Simulation summary

Within r²SCAN, Lu3RuO7 (space group Amm2) is found to have an energy above the convex hull of 0.0 meV per atom, a cohesive energy of 6.56 eV/atom and a density of 9.10 g/cm3.